| Formula | Symmetry | Theory | Result |
|---|---|---|---|
| Sc4O | Pm-3m | r²SCAN | number of 3d electrons per scandium atom in filled states 1.8; band center ε_3d − E_F of occupied Sc states -1.24 eV; number of 2p electrons per oxygen atom in filled states 5.0; band center ε_2p − E_F of occupied O states -6.25 eV |
| NaMnPdO4 | Imma | r²SCAN+U | number of 3d electrons per manganese atom in filled states 4.9; Mn 3d-band center vs. VBM (occupied states) -4.00 eV; number of 4d electrons per palladium atom in filled states 7.9; Pd 4d-band center vs. VBM (occupied states) -4.34 eV; number of 2p electrons per oxygen atom in filled states 5.0; O 2p-band center vs. VBM (occupied states) -3.75 eV |